When loss of I⁺ from gas-phase TiClI⁺ leaving neutral TiCl is calculated with ωB97M-V//ωB97X-D3(BJ) (remark: not checked against measurements; includes a large, rough spin-orbit shift), the reaction energy for dissociation at 0 K is 5.76 eV.

When gaseous BH(PH3) (name: hydrido(phosphine)boron) is calculated with ωB97M-V//ωB97X-D3(BJ), the energy change of the cation on relaxation from the neutral geometry is -0.29 eV and the energy of the optimised anion relative to the vertically formed anion is -0.25 eV.

When a Cl atom (in C3H7Cl2Si; bonded to Si; one of 2 alike) of the adsorbed product of the step N-H* + Si(nPr)Cl3 → N-Si(nPr)Cl2* + HCl on (0001)-oriented β-Si3N4 with surface concentrations of 6.0 × 10¹⁴ NH2/cm² and 6.0 × 10¹⁴ NH/cm² (θ = 0.67 nm⁻²) is calculated with HSE06 ΔSCF on r2SCAN+rVV10 geometries (remark: its lab check passed, but had no case like this; the product may have lower forms), the Cl 2p3/2 core-electron binding energy (CEBE) from the adsorbate-free substrate's vacuum level on a scale anchored to one measured line is 203.97 eV.

We ran r2SCAN-D4//ωB97X-D3(BJ) on an intermediate in the gas-phase ligand-exchange reaction RhCl3 + BH3 → RhHCl2 + BH2Cl (spin multiplicity 1, containing both the breaking and the forming bonds) (remark: not checked against measurements; a ground state's spin is unsure) and found that its 298 K enthalpy referenced to the isolated reactants is -146.8 kJ/mol.

We ran r2SCAN+rVV10 on a 4-atom molybdenum nucleus on clean TiN(111) (Ti-terminated) (non-reacted adsorption configuration) (remark: this method missed its lab check; the program warned about an electronic state; the slab's magnetism may be an artefact) and found that its energy of the heaped or upright form less the flat-lying form is 1.35 eV.

We ran one-shot HSE06 on r2SCAN+rVV10 orbitals and geometries on a substrate-free HfO2 film with a thickness of 6 cation layers, cut parallel to the (001) plane of the polar Pca21 crystal (polar axis c, 1×2 cell, with 2 × (OH⁻ added on the positive face and H⁺ added on the negative face), doped with 1 La for Hf and 1 F for O per 52 Å² cell, dopants in the outermost cation layer at the polarization's positive face) (remark: not checked against measurements) and found that its solution energy (taking up hexagonal La2O3 and HF and giving off monoclinic HfO2 and H2O) is -2.283 eV per La.

We ran optB88-vdW//rev-vdW-DF2 on the reaction MoHCp(CO)2* → MoHCp(CO)* + CO* on Mo(110) (remark: the same calculation in rev-vdW-DF2 missed its lab check) and found that its E_TS − E_IS, with the adsorbed reactant as initial state is 0.41 eV.

We ran PBEsol + Boltzmann transport with a constant mean free path on La3Ni2B2N3 (No. 139) (r2SCAN lattice parameters and atomic positions) (remark: the same calculation in r2SCAN missed its lab check; so anisotropic that a polycrystal's value can lie far from the mean) and found that its 295 K ordinary Hall coeff. (low field, B along a, − for electrons, + for holes) is -4.09 ×10⁻¹⁰ m³/C, its low-field ordinary Hall coefficient R_H at 295 K for B ∥ c is -1.36 ×10⁻¹⁰ m³/C and its low-field ordinary Hall constant at 295 K, averaged over field directions (positive if hole-like) is -3.18 ×10⁻¹⁰ m³/C.

When Cu_Ni at the Σ3 (111)[1-10] STGB in CsCl-type NiAl (site of lowest segregation energy, one solute atom per 0.57 nm²) is calculated with DFT-r2SCAN, the distance from the Cu solute to the nearest Ni atom is 2.34 angstrom, the distance from the Cu solute to the nearest Al atom is 2.40 angstrom, the Bader charge of the Cu solute is -1.55 e and the Voronoi polyhedral volume of the Cu solute atom is 12.3 Å^3.

When surface-bound Ru(c-CH2CHCHCHCHCH) on Ru (10-15) is calculated with rev-vdW-DF2, the q_ads (Bader) is -0.21 e, the work function change upon adsorption at one adsorbate per 1.35 nm² is -0.58 eV and the harmonic ν_max of the adsorbate is 3071 cm⁻¹.

We ran LDA on r2SCAN+rVV10 geometries on wurtzite GaN with Be replacing Ga at the 180° domain wall on (10-10) (IDB* zigzag wall, q = -1, 99 Å² of wall per defect, wall kept planar as it moves) (remark: not checked against measurements) and found that its barrier to domain-wall motion in the defect-free reference, same wall area is 3.459 eV.

We ran HSE06 ΔSCF on r2SCAN+rVV10 geometries on a surface O atom (bonded to H and 2 Al; donating an H bond to O; 1.3 Å below the surface's top heavy atom) of amorphous Al2O3 with 7.2 OH groups/nm² (remark: one small patch, and a learned potential made the glass; the surface is metastable, as it has a lower form) and found that its binding energy E_b of the oxygen 1s level with respect to the vacuum level on a scale anchored to one measured peak is 537.30 eV and its O 1s CLS relative to the substrate component is 1.31 eV.

We ran transition-state theory on ωB97M-V//r2SCAN+rVV10 on the reaction O-SiH(NMe2)2* + H2O + H2O → O-SiH(NMe2)(OH)* + HNMe2 + H2O (co-reactant's ligand exchange; following O-H* + SiH(NMe2)3 → O-SiH(NMe2)2* + HNMe2; the grafted Si is bonded to one O of the surface) on hydroxylated (101) surface of α-cristobalite SiO2, 4.9 OH nm⁻², all single silanols (surface cell area 1.63 nm²) (remark: r2SCAN+rVV10 missed its lab check on barriers; the products lie above the transition state) and found that its log10 of the rate constant in s⁻¹ from the adsorbed state at 100 °C is -3.5, its log10 of the rate constant in s⁻¹ from the adsorbed state at 200 °C is -0.5, its log10 of the rate constant in s⁻¹ from the adsorbed state at 300 °C is 1.4 and its log10 of the rate constant in s⁻¹ from the adsorbed state at 400 °C is 2.7.

When a Pd atom (bonded to 4 O) of gaseous bis(hexafluoroacetylacetonato)palladium (Pd(hfac)2) (isolated molecule) is calculated with PBEsol ΔSCF on r2SCAN+rVV10 geometries (remark: its lab check passed, but lacked some of these elements; its calibration, in a metal, may not carry over; functionals disagree widely; less sure for a transition metal in a compound), the binding energy E_b of the palladium 3d5/2 level with respect to the vacuum level on a scale anchored to one measured peak is 344.57 eV.

When upward diffusion of subsurface nitrogen at the Al/Sc-terminated (111) facet of Al3Sc (adsorbed nitrogen at 4.6 atoms per nm² (4 per cell), only the most loosely bound atom below the surface, moving from its most favorable site between 2.15 and 4.3 Å deep to the most favorable one at most 2.15 Å deep) is calculated with rev-vdW-DF2 + harmonic transition-state theory (remark: not checked against measurements), the rate constant at 200 °C expressed as log₁₀(k/s⁻¹) is 1.9, the rate constant at 300 °C expressed as log₁₀(k/s⁻¹) is 3.8 and the rate constant at 400 °C expressed as log₁₀(k/s⁻¹) is 5.2.

When an O atom (bonded to 4 In; 3.51 Å from the defect) at interstitial H (charge -1; as a hydroxyl; nearest metals In at 2.5 Å, Zn at 2.7 Å, In at 2.7 Å, In at 2.8 Å and In at 3.1 Å) in amorphous phase of In-Ga-Zn-O with 3:1:1 cation stoichiometry is calculated with DFT-r2SCAN (remark: such values missed their lab check; a learned potential made the glass; it may ionize in a larger cell; metals trap two of the electrons, and in HSE06 such forms are almost never as stable as charge +1; includes a lasting rearrangement of the glass), the ¹⁷O quadrupole coupling C_Q (eQV_zz/h) is -2.81 MHz and the asymmetry η_Q of the quadrupole coupling tensor is 0.89.

We ran harmonic transition-state theory on r2SCAN+rVV10//rev-vdW-DF2 on the reaction COH* → OH* + C* on N-terminated ε-TaN(10-11) (remark: the same calculation in rev-vdW-DF2 missed its lab check on barriers) and found that its base-10 logarithm of the forward reaction rate constant in s⁻¹ at 200 °C is 4.9, its base-10 logarithm of the forward reaction rate constant in s⁻¹ at 300 °C is 6.3, its base-10 logarithm of the forward reaction rate constant in s⁻¹ at 400 °C is 7.3 and its log10 of the reverse reaction rate per site in s⁻¹ at unit coverages and 300 °C is -6.3.

We ran HSE06 ΔSCF on an O atom (bonded to 2 Al at 1.80 to 1.88 Å and 1 Zn at 1.90 Å; 2.8 Å from the defect's centre; 0.1 Å into the amorphous InGaZn4O7 from the interface) at C on O's site with added H (charge +4; spin moment 1 μB; 1.6 Å into the amorphous InGaZn4O7 from the interface) in a stack of amorphous InGaZn4O7 capped with amorphous Al2O3 (remark: atoms' shifts narrowly missed their lab check; one small model of the interface; the mean of any spin-split line; includes a wider rearrangement of the stack; a lower structure may be missing) and found that its O 1s BE shift vs. the same atom without the defect is 0.55 eV.

When the reaction cyclo[CH(SiCl3)CHCHCHCH]* → cyclo[CH(SiCl2)CHCHCHCH]* + Cl* on Si-terminated C49-TiSi2(021) (axes a < c < b) is calculated with optB88-vdW//rev-vdW-DF2 (remark: the same calculation in rev-vdW-DF2 missed its lab check; DFT didn't follow the whole path), the E_TS − E_IS, with the adsorbed reactant as initial state is 0.82 eV and the transition-state energy relative to the gas-phase reactant is -0.44 eV.

When an O atom (of a hydroxyl; neighbours Ga at 1.89 Å (which has 5 O), In at 2.18 Å (5 O); H at 0.976 Å; 0.98 Å from the defect) at interstitial H (charge -1; as a hydroxyl; nearest metals Zn at 2.3 Å, Ga at 2.4 Å, In at 2.6 Å, In at 2.6 Å and In at 2.9 Å) in amorphous phase of In-Ga-Zn-O with 10:1:1 cation stoichiometry is calculated with LAK ΔSCF on r2SCAN geometries (remark: a learned potential made the glass; it may ionize in a larger cell; metals trap two of the electrons, and in HSE06 such forms are almost never as stable as charge +1; includes a lasting rearrangement of the glass; without the cell's charged background, about 0.2 eV higher per unit of positive charge), the O 1s binding energy relative to the average for oxygen in the defect-free film is 1.96 eV.

When the product complex of the gas-phase protolysis Ir(EtCp)(cod) + N2H4 → Ir(NH2NH)(cod) + EtCpH (singlet; EtCpH: 1-ethylcyclopentadiene, cod: 1,5-cyclooctadiene) is calculated with ωB97X-D3(BJ), the H-C internuclear distance for the bond formed in going from reactants to products is 1.10 angstrom and the H–C Mayer BO (bond made in the reaction) is 0.91.

We ran PBE0-D3(BJ)//ωB97X-D3(BJ) on the dissociative attachment process e + TaF2Cl3 → F + TaFCl3⁻ in the gas phase (remark: not checked against measurements) and found that its thermodynamic threshold energy at 0 K is 3.70 eV.

When the conversion of adsorbed NiCl2 and adsorbed SiH3 into adsorbed NiCl and adsorbed SiH3Cl on Si-terminated NiSi2(111) is calculated with rev-vdW-DF2 (remark: this method puts whole depositions too far uphill), the reaction energy relative to isolated adsorbed species, without coadsorbate interactions is 0.00 eV.

We ran CCSD(T)//ωB97X-D3(BJ) on the gas-phase dissociation AgI → Ag + I (remark: not checked against measurements; includes a large, rough spin-orbit shift) and found that its bond dissociation energy (BDE) at 0 K is 2.35 eV.